DFT results

orthorhombic POCl3 (space group Cmc2_1) / rev-vdW-DF2 / crystallographic density Dx 1.91 g/cc / decomposition energy (negative if stable) 22 meV atom⁻¹
Ca2Be(BO3)2 (space group C2) / r2SCAN+rVV10 / formation energy -3.02 eV per atom
LiPO3 (space group C2/c) / r2SCAN / calculated Eg^dir 6.98 eV
rhombohedral NaCdCl3 (space group R-3m) / vdW-DF3-opt2 / magnetic moment per atom 0.00 μ_B/atom